Simulation summary

1. FeCoNi2 intermetallic (P4/mmm, no. 123): r²SCAN G 88 GPa, Young's modulus 230 GPa
2. SrYScTe4 (P2/m): r²SCAN G 22 GPa, Young's modulus 55 GPa
3. barium manganese titanium oxide Ba2MnTiO5 (Ima2, no. 46): r2SCAN+U G 54 GPa, Young's modulus 135 GPa
4. lithium tantalum niobium oxide Li8TaNb7O24 (R3, no. 146): r²SCAN G 70 GPa, Young's modulus 176 GPa
5. LaCu3 intermetallic (Pnma, no. 62): r²SCAN G 22 GPa, Young's modulus 62 GPa
6. Cu4BiP10 (R3m): r²SCAN G 52 GPa, Young's modulus 131 GPa
7. Ca2ScTaO6 (P21/c): r²SCAN G 98 GPa, Young's modulus 247 GPa
8. magnesium hydride (Pbca, no. 61): r²SCAN G 38 GPa, Young's modulus 93 GPa
9. V5Al2C3 (R-3m): r²SCAN G 152 GPa, Young's modulus 364 GPa
10. molybdenum manganese boride Mo3MnB4 (Pm, no. 6): r²SCAN G 186 GPa, Young's modulus 455 GPa
11. magnesium beryllium oxide MgBeO2 (I-42d, no. 122): r²SCAN G 76 GPa, Young's modulus 197 GPa
12. FePd15Cu4 intermetallic (P4/mmm, no. 123): r²SCAN G 56 GPa, Young's modulus 151 GPa
13. Hf3Nb2Ga3 (P63/mcm): r²SCAN G 92 GPa, Young's modulus 228 GPa
14. thallium(I) sulfide (R3, no. 146): r2SCAN+rVV10 G 10 GPa, Young's modulus 27 GPa
15. Sr3(BO3)As (P63/mmc): r²SCAN G 41 GPa, Young's modulus 100 GPa
16. GaSrAsO (P63mc, no. 186): r²SCAN G 38 GPa, Young's modulus 96 GPa
17. Ca7Hf12SnO32 (Cm): r²SCAN G 51 GPa, Young's modulus 134 GPa
18. NaPd3Sn2 intermetallic (P6mm, no. 183): r²SCAN G 30 GPa, Young's modulus 81 GPa
19. calcium cobalt oxide Ca3Co2O7 (Cmc21, no. 36): r²SCAN G 70 GPa, Young's modulus 184 GPa
20. lithium palladium hydride Li2Pd2H (P4/mmm, no. 123): r²SCAN G 34 GPa, Young's modulus 90 GPa
21. lutetium magnesium chromium sulfide LuMgCrS4 (Imma, no. 74): r²SCAN G 30 GPa, Young's modulus 80 GPa
22. MnCrO3(SeO3) (P21): r2SCAN+U+rVV10 G 27 GPa, Young's modulus 67 GPa
23. Y5ScN6 (C2/m): r²SCAN G 131 GPa, Young's modulus 315 GPa
24. Zr2GaSi (Amm2): r²SCAN G 88 GPa, Young's modulus 216 GPa